Computed values

With RPBE//rev-vdW-DF2, we obtain for the CuAl2(001) surface reaction N(CH3)2* → CH3NCH2* + H* (θ phase, Al-terminated slab, 13.7 at./nm² of preadsorbed O) (lateral cell area: 1.46 nm²) (remark: the layer has a lower arrangement that the search missed; the barrier may be too high, as the path starts above the reactants' lowest state; the surface itself rearranges; counts from the reactant's rearranged layer; the top may be too high, as its layer is in a higher form than the reactant's; may include a further rebuilding of the surface) a transition-state destabilization relative to the clean surface, both energies referenced to the gas (positive = less stable) of 0.39 eV. With HSE06, we obtain for an interstitial Ni atom in Zn4SeS3 in No. 215 (atomically ordered alloy) a minimum Ni–S interatomic distance in charge state +2 of 2.56 Å, a minimum Ni–S interatomic distance in charge state +1 of 2.33 Å and a minimum Ni–S interatomic distance in charge state 0 of 2.23 Å. With HSE06, we obtain for substitutional Li on the Ga site in Al7GaN8 in No. 8 (atomically ordered alloy) (remark: a further charge may be stable) a lowest stable charge state of -2 e. Calculations on the reaction Rh(hfac)(CO)2* + O* → Rh(CO)2* + CF3C(O)2CHC(CF3)O* on Rh(111) precovered with 7.6 O per nm² (1.57 nm² cell, hfac: hexafluoroacetylacetonate) with r2SCAN+rVV10//rev-vdW-DF2 (remark: the same calculation in rev-vdW-DF2 missed its lab check on clean surfaces' barriers; the layer rearranges into a higher form than its reference, and a lower one may exist; the layer has a lower arrangement that the search missed; the search may have missed a lower arrangement of the layer; the barrier may be too low, as DFT didn't follow the whole path; DFT didn't follow the whole path; the slab's lower magnetic state isn't used) yield an Ea relative to separately adsorbed reactants of 1.45 eV. With HSE06, we obtain for the Cu–Ge complex (Cu_i–Ge_Si) in α-quartz silicon(IV) oxide (charge 0, spin 1/2, about C1 symmetry, nucleus: O with 2 Si at 1.65 to 1.66 Å and 1 Cu at 1.98 Å, 1.98 Å from the atom with the most spin) (remark: this charge is never the stable one) a ¹⁷O HFC principal value Aii (lowest in magnitude) of -17.1 MHz, an oxygen-17 hyperfine interaction tensor eigenvalue with the middle absolute value of -17.2 MHz, a principal component of A(¹⁷O) with the largest absolute value of -26.2 MHz and an A_iso^core(¹⁷O) of 1.75 MHz. With PBEsol on r2SCAN geometries, we obtain for Si at an Ni site in a-Ni60Nb40 (site average) (remark: not checked against measurements; a learned potential made the glass; only 2 sites gave a value; sites were chosen for an easy hop of the host's atom) a binding energy with an adjacent nickel vacancy, positive when binding is favorable of 0.04 eV and an Em (hop into adjacent Ni vacancy) of 0.20 eV. Calculations on the protolytic elimination of H2 from SiHCl2OCH3 + CH3OH to form SiCl2(OCH3)2 in the gas phase with ωB97X-D3(BJ) yield a Si–H bond distance (reacting bond, first reactant) of 1.47 Å, a Si–H Mayer bond order in the first reactant (reacting bond) of 0.96, a Hirshfeld charge of Si in the first reactant of 0.41 e, a R_H–O (reacting bond in reactant 2) of 0.96 Å and a Mayer bond order of the reacting H-O bond in the second reactant of 0.98. With HISS, we obtain for amorphous gallium zinc oxide (5:1 Ga:Zn) with one O replaced by N (at an O site with original Ga–O bond lengths of 1.84, 1.88 and 1.90 Å) (remark: a learned potential made the glass; not checked against measurements, and a related check on crystals missed; one site in one model) an E_CBM - E(+1/-1) of 2.26 eV and an E(+1/-1) - E_VBM of 2.18 eV. Calculations on polar orthorhombic (Pca21) ZrO2 with Lu on 6.25% of the cation sites and compensating vacancies on 1.56% of the O sites ((111) film at -2% biaxial strain, one quasi-random Zr30Lu2O63 cell, uniform polarization reversal with oxygen crossing the cation planes, through Pbcm) with r2SCAN (remark: the same calculation in r2SCAN+rVV10 missed its lab check; real films switch at far lower fields) yield an ideal coercive field from the steepest point of the switching energy profile, forward of 15.1 MV/cm and an intrinsic coercive field for backward switching, from the steepest slope of the energy path of 13.9 MV/cm. With DD-r2SCAN, we obtain for the P–Mg complex (P_C–Mg_Si) in 4H-carborundum (on the quasi-cubic site of C and the quasi-cubic site of Si, net spin 3 μB at charge +2 and 2 μB at charge +1) (remark: the spin is unsure) an offset ΔQ of the potential energy curve minima for charge states +2 and +1 of 0.92 amu^½ Å and a ΔR_max between charge states +2 and +1 of 0.07 Å. With PBEsol, we obtain for the band of the antisymmetric deformation of CH3 bonded to three Mo (the higher in wavenumber of 2 such; one mode per cell) at the reacting site after the step OMe* → O* + CH3* (earlier: OMe is adsorbed alone) on bare Mo(110) (1.1 nm² cell) (remark: such values missed their lab check in r2SCAN+rVV10; the product may have lower forms) a vibrational frequency in the harmonic approximation of 1328 1/cm. Calculations on an extra V atom in amorphous Si3N4 (charge +2, Fermi level at mid-gap, mean over cells' lowest sites) with HSE06 on r2SCAN geometries (remark: not checked against measurements; a learned potential made the glass; the guest binds to a flaw of the glass in some cells) yield a solution energy referenced to the isolated V atom of -3.75 eV.